First-principles data

vdW-DF3-opt2 gives Cs4RbKAs2 in P-6m2 a density of states within about 0.2 eV of the Fermi level of 0.529 states/eV per atom.
r2SCAN gives Ta3Nb2Rh intermetallic in P4/mmm (under biaxial strain of +1.5% in the (001) plane) a density of states within about 0.2 eV of the Fermi level of 0.790 states/eV per atom, an energy relative to the unstrained cell of 7.227 meV/atom and a mean in-plane stress, positive in tension of 4.617 GPa.